Computed values

Q: What does r2SCAN give for AlIn$_2$Au$_4$Ba$_2$ (space group I4/mmm, #139)?
A: The states at the Fermi level is 0.42 per eV per atom.

Q: What does r2SCAN give for Pd6Au2B (space group Fm-3m)?
A: The states at the Fermi level is 0.26 per eV per atom.

Q: What does r2SCAN give for GaCr$_4$V (space group C2/m, #12)?
A: The states at the Fermi level is 0.43 per eV per atom.

Task: estimate the r2SCAN result for MnPd12In3 (space group P4/mmm).
Answer: states at the Fermi level 0.67 per eV per atom

Q: What does r2SCAN give for Y7Pd2Te2 (space group Imm2)?
A: The states at the Fermi level is 0.73 per eV per atom.

Task: estimate the r2SCAN result for Ga$_5$Rh$_4$Mn (space group P4/mmm, #123).
Answer: states at the Fermi level 0.29 per eV per atom

Task: estimate the r2SCAN result for EuCsF$_3$ (space group Pm-3m, #221).
Answer: states at the Fermi level 0.13 per eV per atom

Task: estimate the r2SCAN result for RuNiCoW (space group Pmmm, #47).
Answer: states at the Fermi level 0.50 per eV per atom

Q: What does r2SCAN give for copper(II) aluminate spinel?
A: The states at the Fermi level is 0.068 per eV per atom.

Task: estimate the r2SCAN result for AuBi$_3$O$_7$ (space group C222$_1$, #20).
Answer: states at the Fermi level 0.15 per eV per atom

Task: estimate the r2SCAN result for AgMgBa (space group Pnma, #62).
Answer: states at the Fermi level 0.76 per eV per atom

Task: estimate the r2SCAN result for Ir$_5$WTi$_4$ (space group P4/mmm, #123).
Answer: states at the Fermi level 0.80 per eV per atom

Q: What does r²SCAN+rVV10 give for WNb$_2$TaSe$_8$ (space group Imm2, #44)?
A: The states at the Fermi level is 0.24 per eV per atom.

Task: estimate the r2SCAN result for Sn$_4$GaAu$_3$Ba$_2$ (space group P-4m2, #115).
Answer: states at the Fermi level 0.40 per eV per atom

Task: estimate the r2SCAN result for Al$_3$CoMg (space group Pnma, #62).
Answer: states at the Fermi level 0.60 per eV per atom

Task: estimate the r2SCAN result for AuZr$_3$O (space group Cmcm, #63).
Answer: states at the Fermi level 0.65 per eV per atom

Task: estimate the r2SCAN result for Ga$_3$Ti$_7$ (space group C2/m, #12).
Answer: states at the Fermi level 0.78 per eV per atom

Task: estimate the r2SCAN result for Ta2V11 (space group R-3m).
Answer: states at the Fermi level 0.85 per eV per atom

Q: What does r2SCAN give for SnRh$_4$TiMg$_2$ (space group P4/mmm, #123)?
A: The states at the Fermi level is 0.27 per eV per atom.

Q: What does r2SCAN give for Sr3ScIn4 (space group P4/mmm)?
A: The states at the Fermi level is 0.56 per eV per atom.

Task: estimate the r2SCAN result for Ti$_4$Am$_4$O$_9$S$_4$ (space group Cm, #8).
Answer: states at the Fermi level 0.62 per eV per atom

Task: estimate the r2SCAN result for SnGa$_3$In$_6$ (space group R32, #155).
Answer: states at the Fermi level 0.37 per eV per atom

Task: estimate the r2SCAN result for ZnPtGe (space group P4/nmm, #129).
Answer: states at the Fermi level 0.28 per eV per atom

Task: estimate the r²SCAN+rVV10 result for Ca$_4$P (space group Pm-3m, #221).
Answer: states at the Fermi level 0.65 per eV per atom